DFT results

Ru2MnBa3O9 (P-3m1)
functional: r2SCAN+U
density: 6.70 g/cm³